Formula; Symmetry; System; Theory; Remark; Result
monoclinic Be8Se5O3; Cm, monoclinic; -; PBEsol+D3(BJ); -; mean electron mass 0.42 electron masses
BeZnTe2; Pna21; (010) surface, 4.1 Å film; rSCAN; doubtful: it includes the strain energy of another functional's geometry; surface energy 0.3 J/m²
rhombohedral strontium dithionate; R3, rhombohedral; sheet, 4 layers; DFT-PBEsol; doubtful; ionization potential 8.1 eV
orthorhombic In7Ag4Au; Amm2, orthorhombic; neutral In vacancy (6-fold site), 24-atom cell, from the pure elements; rev-vdW-DF2; doubtful: it includes the strain energy of another functional's geometry; defect formation energy 0.7 eV
In3Ga4P6As; Cm; neutral In vacancy (site 3 of 3), 28-atom cell; DFT-r2SCAN; -; "mean outward shift of the defect site's first shell of neighbours -0.106 Å; largest shift of a host atom 0.279 Å"
rhombohedral VTiSc2O6; R3, rhombohedral; neutral Sc vacancy (site 2 of 2), 40-atom cell, from the pure elements; DFT-PBEsol; not the ground state; defect formation energy 4.4 eV
LuCu6O8; I4/mmm; -; DFT-HSE06; -; density of states within about 0.4 eV of the Fermi level 0.329 states/eV per atom
monoclinic Au6Pd3Mn2(0 0 1) surface; C2/m, monoclinic; 9.8 Å film; DFT (LDA); -; net moment 0.8 μB per atom
monoclinic Al3TiTa11C9; Cm, monoclinic; close pair; r²SCAN+SOC; -; density of states within about 0.4 eV of the Fermi level 0.274 states/eV per atom
ZnIn2SnO6; R3; Bi substituting for Sn, 1 in 7; PET-OMat-S+D3(BJ) (machine-learned potential); -; substitution energy 2.6 eV
Fe2B2O5; P-1; neutral O vacancy (site 5 of 5), 36-atom cell; DFT-r2SCAN; -; "density of states within about 0.4 eV of the Fermi level 0.190 states/eV per atom; spin polarisation near the Fermi level -100 %; net spin moment of the cell 32 μB; largest spin moment on one atom 3.694 μB"
Sc5Co; C2/m; (100) surface, 10.1 Å film; DFT-HSE06; -; work function 3.2 eV
monoclinic Sn4AuNi(0 0 1) surface; P21/c, monoclinic; 9.9 Å film; DFT-HSE06; -; density of states within about 0.2 eV of the Fermi level 0.412 states/eV per atom
Ga7P2As2Sb3; Cm; -; DFT-r2SCAN; -; "lattice constant a 7.120 Å; lattice constant b 4.105 Å; lattice constant c 23.67 Å"
SnGe3; R-3; (11-20) surface, 10.3 Å film; DFT-PBEsol; -; theoretical band gap 0.0 eV
cubic GaCuZr(1 1 0) surface; F-43m, cubic; 10.5 Å film; DFT-HSE06; -; work function 3.9 eV